DFT results

Q: What does r2SCAN+rVV10 give for NaPb₂NpBr₈ (space group P2/m, monoclinic)?
A: The Np-projected spin moment magnitude from a calculation with spin-orbit coupling is 3.63 μ_B and the net spin moment with SOC is 3.88 μB per formula unit.

Q: What does DFT (r2SCAN) give for Hf₃Fe₂Co₇ (space group R-3m, rhombohedral)?
A: The Hf-projected spin moment magnitude from a calculation with spin-orbit coupling is 0.36 μ_B, the Fe-projected spin moment magnitude from a calculation with spin-orbit coupling is 2.71 μ_B and the net spin moment with SOC is 12.98 μB per formula unit.

Task: estimate the DFT (r2SCAN) result for ScIr₂Al₂ (space group P4/mbm, tetragonal).
Answer: Sc-projected spin moment magnitude from a calculation with spin-orbit coupling 0.22 μ_B and net spin moment with SOC 0.30 μB per formula unit

Task: estimate the r2SCAN+U result for Ba3Ta4MoO15 (space group P4/mbm).
Answer: Mo-projected spin moment magnitude from a calculation with spin-orbit coupling 1.14 μ_B

Q: What does DFT (r2SCAN) give for MnIrSi (space group Pnma, orthorhombic)?
A: The Mn-projected spin moment magnitude from a calculation with spin-orbit coupling is 3.83 μ_B.

Task: estimate the r2SCAN+U result for Sr₄MnSn₃O₁₂ (space group Im-3m, cubic).
Answer: Mn-projected spin moment magnitude from a calculation with spin-orbit coupling 2.65 μ_B

Task: estimate the DFT (r2SCAN) result for CrCm2N4 (space group Pnma).
Answer: Cm spin moment magnitude (with SOC) 6.16 μ_B

Task: estimate the DFT (r2SCAN) result for Pb₂FePuO₈ (space group Cmmm, orthorhombic).
Answer: Fe-projected spin moment magnitude from a calculation with spin-orbit coupling 3.90 μ_B and Pu-projected spin moment magnitude from a calculation with spin-orbit coupling 2.51 μ_B

Q: What does DFT (r2SCAN) give for YCrPaO₆ (space group P312, trigonal)?
A: The Cr-projected spin moment magnitude from a calculation with spin-orbit coupling is 1.69 μ_B.

Q: What does r2SCAN+U give for Hg₃NpSe₂Cl₆ (space group C2/m, monoclinic)?
A: The Np-projected spin moment magnitude from a calculation with spin-orbit coupling is 2.72 μ_B and the net spin moment with SOC is 2.87 μB per formula unit.

Q: What does DFT (r2SCAN) give for EuMnSbF (space group P4/nmm, tetragonal)?
A: The Eu-projected spin moment magnitude from a calculation with spin-orbit coupling is 6.69 μ_B and the Mn-projected spin moment magnitude from a calculation with spin-orbit coupling is 4.06 μ_B.

Q: What does DFT (r2SCAN) give for Rb₃LaNp₂O₉ (space group P-3m1, trigonal)?
A: The Np-projected spin moment magnitude from a calculation with spin-orbit coupling is 0.97 μ_B.

Q: What does DFT (r2SCAN) give for Hf₂TiPd₃ (space group Cmmm, orthorhombic)?
A: The Ti-projected spin moment magnitude from a calculation with spin-orbit coupling is 1.17 μ_B.

Q: What does DFT (r2SCAN) give for LiCe₂CuO₂Te₂ (space group P-4m2, tetragonal)?
A: The Ce-projected spin moment magnitude from a calculation with spin-orbit coupling is 0.93 μ_B.

Q: What does r2SCAN+U give for TlUCl₆ (space group C2/m, monoclinic)?
A: The U-projected spin moment magnitude from a calculation with spin-orbit coupling is 1.02 μ_B.

Task: estimate the DFT (r2SCAN) result for Ca₂AmNbO₆ (space group Pc, monoclinic).
Answer: Am-projected spin moment magnitude from a calculation with spin-orbit coupling 5.13 μ_B and net spin moment with SOC 5.83 μB per formula unit

Q: What does r2SCAN+U give for CoFePaO₆ (space group P4₂nm, tetragonal)?
A: The Co-projected spin moment magnitude from a calculation with spin-orbit coupling is 1.36 μ_B, the Fe-projected spin moment magnitude from a calculation with spin-orbit coupling is 3.94 μ_B and the net spin moment with SOC is 6.01 μB per formula unit.

Task: estimate the DFT (r2SCAN) result for CoPt₅As (space group P4/mmm, tetragonal).
Answer: Co-projected spin moment magnitude from a calculation with spin-orbit coupling 2.41 μ_B

Q: What does r2SCAN+rVV10 give for Tl3ScPu2Te6 (space group C2/m)?
A: The Pu-projected spin moment magnitude from a calculation with spin-orbit coupling is 4.78 μ_B.

Task: estimate the DFT (r2SCAN) result for M-europium orthotantalate.
Answer: Eu-projected spin moment magnitude from a calculation with spin-orbit coupling 5.92 μ_B and net spin moment with SOC 5.97 μB per formula unit

Q: What does r2SCAN+rVV10 give for Ag₂PbRuBr₈ (space group P2/m, monoclinic)?
A: The Ru-projected spin moment magnitude from a calculation with spin-orbit coupling is 0.97 μ_B.

Task: estimate the r2SCAN+rVV10 result for FrCrP₂S₇ (space group C2, monoclinic).
Answer: Cr-projected spin moment magnitude from a calculation with spin-orbit coupling 2.71 μ_B

Q: What does r2SCAN+U give for Li₂CoW₂O₈ (space group P-1, triclinic)?
A: The Co-projected spin moment magnitude from a calculation with spin-orbit coupling is 2.61 μ_B.

Q: What does DFT (r2SCAN) give for Pa4PSe2S (space group P2/m)?
A: The Pa-projected spin moment magnitude from a calculation with spin-orbit coupling is 0.00 μ_B and the net spin moment with SOC is 0.00 μB per formula unit.